1. bare C54-TiSi2(001), Co atom (bonded to 7 C, and to Si and Ti of the surface) of intact adsorbed CoCp(CO)2, coverage 0.64 per nm²: r²SCAN on r²SCAN+rVV10 geometries (remark: the thin slab distorts; the surface is metastable, as it has a lower form; at best metastable, as a reacted form is lower; a bond of the surface opens) ground-state QTAIM charge of Co 0.47 e, net Bader charge of the core-ionized cobalt atom, core-hole charge included 0.35 e, core-hole-induced increase in the adsorbate's Bader electron count (overestimates CT) 0.95
2. pair of neutral Ar and Co atoms in vacuum, lowest-energy state found, classical scattering from the repulsive branch, as a function of c.m. collision energy: scalar-relativistic PBE0 (remark: not checked against measurements) cross section for momentum transfer at an energy of 100 eV 3.04 Å², cross section for momentum transfer at an energy of 300 eV 1.79 Å², cross section for momentum transfer at an energy of 1000 eV 0.957 Å², cross section for momentum transfer at an energy of 3000 eV 0.455 Å²
3. CH₃CHCH₂(ads) → CH₂CHCH₂(ads) + H(ads) on Rh(111) at a CO precoverage of 9.9 nm⁻², surface cell area 1.01 nm²: rev-vdW-DF2 breaking C-H bond distance at the TS 1.47 angstrom, transition-state imaginary-mode wavenumber with immobile slab atoms, sign dropped 599 cm-1, net adsorbate charge at the transition state from Bader analysis 0.24 e, zero-point energy contribution to the forward activation barrier -0.13 eV
4. gas-phase dissociative electron attachment e⁻ + nPrSH → CH3CH2CH2S⁻ + H, parent molecule: 1-propanethiol: r²SCAN-D4//ωB97X-D3(BJ) (remark: not checked against measurements) thermodynamic threshold (T = 0 K) 1.72 eV